Computed values

compound & symmetry & system & method & remark & result \\
\hline
Ti$_2$CN & No. 141 & point defect $\mathrm{Ge_{Ti}}$, ordered phase of the alloy & optB86b-vdW on r2SCAN geometries & not checked against measurements & solution energy of Ge relative to bulk Ge and bulk Ti 5.66 eV \\
pristine (10$\bar{1}$0) face of AlN & - & ordered monolayer of the carboxylic acid C3H6O2 (R-COOH → RCOO* + H*, R = ethyl, H* on a surface anion), molecular coverage 2.59 nm⁻², 2 per periodic cell & optB88-vdW on rev-vdW-DF2 geometries & not checked against measurements & ΔE$_{rxn}$ per molecule (vs uncoated surface + gas, negative if favourable) -4.83 eV \\
WZ Zn$_{0.67}$Mg$_{0.33}$O(0001) between W-terminated WN(0001) plates with no voltage across them & - & thickness 8 cation planes, zigzag-chain ordered alloy (minority cation), NiAs-type WN electrodes strained to the film's lattice, monodomain & r2SCAN+rVV10 & not checked against measurements; an interface reacted; carriers spilled into the film in r2SCAN+rVV10, so barriers and fields reflect a pinned band edge, not the interface & E$_z$ in the film (+z along the out-of-plane polarization) -0.6 MV/cm \\
reaction Ir(C2H4)2(acac)* → Ir(C2H4)(acac)* + C2H4* on Ir(111) precovered with 7.4 Si per nm² & - & 1.61 nm² cell, acac: acetylacetonate & rev-vdW-DF2 & the surface itself rearranges & transition-state Ir–C bond length for the bond being broken 2.81 Å; transition-state imaginary-mode wavenumber with immobile slab atoms, sign dropped 92 cm-1; net Bader charge of the adsorbate at the transition state -1.66 e; zero-point vibrational energy correction to the forward reaction barrier -0.02 eV \\
NiCl$_2$(10$\bar{1}$4) with one added NiCl$_2$ unit & - & reaction Ni(Me2amd)* + Cl* → NiCl(Me2amd)(g) (Me2amd = N,N'-dimethylacetamidinate) at the added Ni atom (originally bonded to 4 Cl), in-plane supercell area: 1.44 nm2 & r2SCAN+rVV10 & not checked against measurements & desorption energy of the etching product 2.31 eV \\
reaction Ni(dmap)2* → Ni(CH3N(CH3)CH2C(CH3)O)(dmap)* + H* on Ni/Si-terminated NiSi(111) precovered with 2.6 N(CH3)2 per nm² & - & 1.54 nm² cell, dmap: 1-dimethylamino-2-propoxide & RPBE//rev-vdW-DF2 & the layer rearranges into a higher form than its reference, and a lower one may exist; a lower path, on which other bonds change too, may exist; the reactant is unbound in this method, so this means little & activation energy from the adsorbed reactant 2.47 eV \\
amorphous indium-gallium oxide (1:2 In:Ga) & - & O atom (bonded to 4 Ga; 2.56 Å from the defect) at interstitial H (charge +1; as a hydroxyl; nearest metals Ga at 2.3 Å, Ga at 2.5 Å, Ga at 2.6 Å, In at 2.8 Å and In at 2.9 Å) & r²SCAN & such values missed their lab check; a learned potential made the glass & ¹⁷O quadrupolar coupling constant C_Q 2.46 MHz; EFG tensor asymmetry 0.59 \\
α-Al$_2$O$_3$ & No. 167 & $\mathrm{N_{O}}$-$\mathrm{Mg_{Al}}$ associate, charge 0, spin 1, about C1 symmetry, nucleus: O with 4 Al at 1.85 to 2.01 Å, 2.63 Å from the atom with the most spin & DD-PBE0 on HSE06 geometries & - & ¹⁷O A$_{iso}$ -5.12 MHz; axial component of the ¹⁷O hyperfine tensor, (A∥ − A$_{iso}$)/2 -4.04 MHz; C$_Q$(¹⁷O) 2.04 MHz; site spin magnetisation (Voronoi-cell integration) 0.040 electrons \\
Ni$_2$Al$_3$ thermal ALD (substrate: Al-terminated Ni$_2$Al$_3$(10$\bar{1}$1), first pulse: Ni(tmeda)Cl$_2$, second pulse: Al(CH$_3$)$_3$) & - & doses: 10 Pa for 2 s then 100 Pa for 10 s, with 5 s purges, tmeda: tetramethylethylenediamine & a mean-field microkinetic model on RPBE//rev-vdW-DF2 (worse than guessing on published processes) & this model missed its lab check; the precursor already loosens a ligand as it lands; the model has no sink for the precursor's carbon, so any that stays limits growth; the precursor may be bound too weakly, as this method favours another spin; saturation is unsure, as dense layers rebuild the surface; self-limited growth, off the film's composition & net GPC (Al, 100 °C) 0.00 atoms/nm²; net GPC (Ni, 100 °C) 0.23 atoms/nm² \\
monoclinic Ga$_2$O$_3$ & - & $\mathrm{Si_{Ga}}$-$\mathrm{Li_{Ga}}$ associate, charge +1, spin 1, on the Ga site with 4 O at a mean 1.84 Å and the Ga site with 4 O at a mean 1.84 Å, about C1 symmetry, nucleus: Ga with 6 O at 1.93 to 2.07 Å, 2.03 Å from the atom with the most spin & PBEsol on HSE06 geometries & the isotropic part lacks core polarization & Fermi contact term for ⁶⁹Ga -35.7 MHz; dipolar hyperfine coupling T(⁶⁹Ga) (A∥ = A$_{iso}$ + 2T) -0.47 MHz \\
Co & No. 194 & self-supporting film (orientation (0001), thickness 0.79 nm), 4 atomic layers thick, top surface covered by an ordered oxygen overlayer at 9.6 atoms nm⁻², T = 300 K, current ∥ [1$\bar{1}$00] & r2SCAN on rescaled PBEsol geometries & not checked against measurements & ballistic-limit G/W 8.50 G₀/nm; G$_{ballistic}$/A 0.823 ×10¹⁵ S/m²; ratio of ballistic conductance per cross-sectional area to that of the bulk 0.800; conductivity normalised by its bulk value at the same constant τ 0.570; percentage of ballistic conductance carried by majority-spin electrons 42 % \\
the gas-phase protolysis WBr2F3 + HF → WBrF4 + HBr & - & - & PW6B95-D3(BJ)//ωB97X-D3(BJ) & the same calculation in ωB97M-V missed its lab check on activation energies; the saddle lies below the separated products; strong spin-orbit coupling is left out & activation enthalpy at 298 K relative to the separated reactants on the doublet surface -13.6 kJ mol⁻¹ \\
amorphous In-Ga-Zn oxide (In:Ga:Zn = 2:3:1) & - & O atom (bonded to 1 In, 1 Ga and 1 Zn; 3.51 Å from the defect) at interstitial H (charge +1; as a hydroxyl; nearest metals Ga at 2.4 Å, Ga at 2.6 Å, In at 2.7 Å, Ga at 2.8 Å and Ga at 3.0 Å) & HSE06 on r2SCAN geometries & such values missed their lab check; a learned potential made the glass & ¹⁷O quadrupolar coupling constant C_Q 5.70 MHz \\
Si3N4 on the polar faces of GaN & - & N atom (bonded to 3 Si at 1.71 to 1.77 Å; 3.6 Å from the defect's centre; 5.3 Å into the amorphous Si3N4 from the interface at the N face (000-1) of GaN) at an N vacancy (charge +1; 3.7 Å into the amorphous Si3N4 from the interface at the Ga face (0001) of GaN) in a stack & HSE06 ΔSCF & atoms' shifts narrowly missed their lab check; one small model of the interface; includes a wider rearrangement of the stack; a lower structure may be missing & N 1s BE shift vs. the same atom without the defect 0.08 eV \\
a-Na$_2$Si$_2$O$_5$ & - & one triplet O2 molecule, lowest-energy site in one cell, centered 2.87 Å from the nearest atom of the pristine glass, shortest contact O–Na 2.55 Å & r2SCAN on r2SCAN+rVV10 geometries & not checked against measurements; a learned potential made the glass; bonds of the glass change; the search can miss sites where the gas takes an electron or reacts & gas insertion energy E$_{ins}$ (w.r.t. the free gas, negative for binding) -0.11 eV \\
HF adsorbed on Si-terminated ZrSi2(021) (axes c < a < b) & - & - & RPBE//rev-vdW-DF2 & the same calculation in rev-vdW-DF2 missed its lab check on binding energies & adsorption free energy in the harmonic approximation at 200 °C and 10 Pa 0.87 eV; adsorption free energy in the harmonic approximation at 300 °C and 10 Pa 1.09 eV; adsorption free energy in the harmonic approximation at 400 °C and 10 Pa 1.30 eV \\
[Sc(C$_2$H$_5$O$_7$P$_2$)(H$_2$O)$_4$] in water & - & pentagonal bipyramidal, singlet, ligand bound by 3 phosphoryl O, protonated at alcohol O and phosphoryl O; ligand, in any protonation state: 1-hydroxyethane-1,1-diphosphonate & ωB97M-V/SMD//B3LYP-D4 with no outer waters & - & lowest Sc–O_P Wiberg bond index 0.40; WBI_max(Sc–O_P), ligand phosphoryl O 0.52; minimum Sc–water Wiberg bond order 0.29; highest WBI among the Sc–H2O bonds 0.33 \\
wurtzite GaN & P63mc & Mn on Ga's site next to Sc on Ga's site, charge -1, spin 5/2, about Cs symmetry, nucleus: Sc with 4 N at 2.02 to 2.07 Å, part of the defect, 3.2 Å from the atom with the most spin & HSE & - & site spin magnetisation (Voronoi-cell integration) 0.021 electrons; atomic s spin population ρ$_s$ (PAW sphere) 0.001 electrons; p-projected spin magnetization within the atom's PAW sphere 0.001 electrons; d-orbital spin population in the atom's PAW sphere 0.020 electrons \\
amorphous In-Ga oxide (In:Ga = 2:1) & - & O atom (bonded to 2 In and 1 Ga; 2.58 Å from the defect) at two interstitial H from a split H2 (charge 0; as one H on metal and a hydroxyl; the metals nearest to either H are In at 1.8 Å, Ga at 2.6 Å, In at 2.7 Å, In at 2.7 Å and In at 2.8 Å) & r²SCAN & not checked against measurements; a learned potential made the glass; with the core hole its sign may differ & O 1s BE shift (initial state only) vs. mean O BE of the defect-free film -0.10 eV; O 1s BE shift (initial state only, same atom, defective minus pristine) -0.45 eV \\
a free-standing (100) film of 6 cation layers cut from antipolar orthorhombic (Pbca) HfO2 & - & indexed on a 10.0 × 5.2 × 5.0 Å cell, with 1 × (O replaced by 2 Cl) on each face per 26 Å² cell & r2SCAN on r2SCAN+rVV10 geometries & not checked against measurements; the bare film is only metastable & substitution energy per O replaced with 2 Cl, relative to the clean slab, with HCl as reactant and H$_2$O as by-product (negative if exothermic) -1.371 eV \\
amorphous In-Ga oxide (In:Ga = 1:5) & - & metal with a share of the trapped electrons at an O vacancy (charge 0) & r²SCAN & such values missed their lab check, which had only other elements; a learned potential made the glass; some sites include a lasting rearrangement of the glass & mean absolute nuclear quadrupole coupling constant C_Q of indium-115 across 11 sites where that atom is indium 294 MHz; ¹¹⁵In nuclear quadrupole coupling constant C_Q (absolute value, minimum over 11 indium sites) 185 MHz; max abs(C_Q) for ¹¹⁵In over 11 sites where that atom is In 395 MHz; standard deviation (1σ) of the magnitude of the ¹¹⁵In quadrupolar coupling constant C_Q over 11 In sites 68 MHz; mean magnitude of the ¹¹⁵In quadrupolar coupling constant C_Q over the 7 sites coordinated by 4 O 293 MHz; mean magnitude of the ¹¹⁵In quadrupolar coupling constant C_Q over the 3 sites coordinated by 5 O 291 MHz \\
amorphous InGaZnO$_4$ & - & Zn atom (bonded to 3 O; to 4 O without the defect; 1.70 Å from the defect) at an O vacancy with one H 3.5 Å away (charge -1; as H on metal; the missing O was bonded to 3 In and 1 Zn; the metals nearest to the vacant site are Zn at 1.5 Å, Zn at 1.7 Å, Zn at 1.8 Å, Zn at 2.4 Å and Zn at 3.2 Å) & LAK on r2SCAN geometries & such values missed their lab check; a learned potential made the glass; metals trap two of the electrons, and in HSE06 such forms are almost never as stable as charge +1; includes a lasting rearrangement of the glass & ⁶⁷Zn quadrupole coupling constant (C_Q) 16.6 MHz \\
a-In–Ga–Zn–O with cation ratio In:Ga:Zn = 5:1:6 & - & In atom (bonded to 4 O; to 5 O without the defect; 2.36 Å from the defect) at an O vacancy holding one H (charge +1; as H on metal; the missing O was bonded to 3 In and 1 Ga; nearest metals Ga at 1.7 Å, In at 2.4 Å, In at 2.4 Å, In at 2.8 Å and Zn at 3.5 Å) & r²SCAN & such values missed their lab check, which had only other elements; a learned potential made the glass & indium-115 quadrupolar coupling C_Q 266 MHz; EFG tensor asymmetry 0.88 \\
cubic Y$_2$O$_3$ & - & $\mathrm{Zr_{Y}}$-$\mathrm{Ge_{Y}}$ associate, charge +1, spin 1/2, on the Y site with 6 O at a mean 2.28 Å and the Y site with 6 O at a mean 2.28 Å, about C1 symmetry, nucleus: Ge with 3 O at 1.84 to 1.90 Å, part of the defect and with the most spin & HSE & this charge is never the stable one; the isotropic part lacks core polarization & isotropic ⁷³Ge hyperfine constant -852 MHz; anisotropic ⁷³Ge hyperfine coupling constant b (A∥ = a + 2b) -16.1 MHz \\
gaseous TiCl2(NH2)2 & - & name: diamidodichlorotitanium & G0W0@ωB97X-D3(BJ)//ωB97X-D3(BJ) & not checked against measurements & electron binding energy of occupied level 7, numbered downward from the highest with degenerate levels taken together 12.5 eV; electron binding energy of occupied level 8, numbered downward from the highest with degenerate levels taken together 12.8 eV; electron binding energy of occupied level 9, numbered downward from the highest with degenerate levels taken together 13.9 eV; electron binding energy of occupied level 10, numbered downward from the highest with degenerate levels taken together 17.0 eV; electron binding energy of occupied level 11, numbered downward from the highest with degenerate levels taken together 24.0 eV; electron binding energy of occupied level 12, numbered downward from the highest with degenerate levels taken together 26.5 eV \\
O vacancy near the interface of orthorhombic HfO$_2$(100) on amorphous Al$_2$O$_3$ & - & interface 2, 2.1 Å deep in orthorhombic HfO$_2$, Hf coordination 3 & HSE & one site in one model & integrated spin density in charge state +1 1 μ_B; closest Hf–Hf distance across the vacancy at charge +1 3.57 Å; Hirshfeld spin moment of the Hf atom carrying the most spin, charge state +1 0.40 μ_B \\
amorphous indium-zinc oxide (1:2 In:Zn) & - & O atom (neighbours Zn at 1.93 Å (which has 4 O), Zn at 1.98 Å (4 O), Zn at 2.05 Å (4 O), In at 2.23 Å (6 O)), quenched sample no. 4, free of defects, convolved with a 1 eV broadening function, energies calibrated on the observed peak of ZnO & LAK with a full core hole on r2SCAN geometries & such values missed their lab check; a learned potential made the glass & onset energy of the oxygen K-edge NEXAFS spectrum at the 0.25 Mb level 531.96 eV; normalized first moment of the O K-edge XAS spectrum over 528–548 eV 538.41 eV; O K-edge NEXAFS peak position (1st of 2) 534.9 eV; energy of the 2nd of 2 peaks in the O K-edge XANES 545.3 eV \\
gas-phase dissociative electron attachment e⁻ + CrO2H(NMe2) → Cr(O)H(NMe2) + O⁻ & - & - & CCSD(T)//ωB97X-D3(BJ) & not checked against measurements; some of this molecule's thresholds have a large triples correction & 0 K thermochemical threshold energy 4.46 eV \\
an extra Ar atom in amorphous Ti35Si22N43 & - & in one cell, at the most stable site, with nearby atoms N 2.68, N 2.69, Ti 2.69, N 2.74, Ti 2.97, N 3.01, Ti 3.01, Ti 3.03, N 3.04, N 3.05, Ti 3.05, Ti 3.44 Å away, without zero-point energy & PBEsol on rescaled r2SCAN geometries & not checked against measurements; a most stable site has a host atom moved to another place, and a lower one may have been missed; a learned potential made the glass & E$_s$ at the lowest-energy site per atom, relative to gas-phase Ar 2.07 eV \\
Si$_{0.5}$Ge$_{0.5}$(100)(2×1)-H with all dimer atoms singly H-terminated & - & reaction Si-H* + InMe3 → Si-InMe2* + CH4 (ligand exchange on a hydrogen-ended surface), 1.22 nm² simulation cell & transition-state theory on ωB97M-V//r2SCAN+rVV10 & not checked against measurements; one random arrangement of the alloy & log10(k/s⁻¹) from the adsorbed state at 300 °C 0.6; log10(k/s⁻¹) from the adsorbed state at 400 °C 2.4 \\
amorphous indium-zinc oxide (1:3 In:Zn) & - & O atom (bonded to 1 In and 2 Zn; 2.99 Å from the defect) at an O vacancy with one H 3.0 Å away (charge -1; as H on metal; the missing O was bonded to 1 In and 3 Zn; the metals nearest to the vacant site are Zn at 1.4 Å, Zn at 1.5 Å, In at 2.1 Å, Zn at 2.5 Å and Zn at 3.2 Å) & HSE06 on r2SCAN geometries & such values missed their lab check; a learned potential made the glass; it may ionize in a larger cell; metals trap two of the electrons, and in HSE06 such forms are almost never as stable as charge +1 & ¹⁷O quadrupolar coupling constant C_Q 3.45 MHz \\
a 3-atom Fe cluster on bare wurtzite ZnO(10-10) & - & lowest heaped or upright form & r2SCAN+rVV10 & - & r$_{min}$(Fe-Fe) within the cluster 2.30 Å; shortest distance to a surface O atom 1.89 Å; overall charge state of the cluster from Bader charge analysis 0.81 e; m$_s$ of the cluster (Hirshfeld, net) 9.8 μ_B; adhesion energy relative to the free cluster frozen in its supported geometry (positive = bound) 3.99 eV \\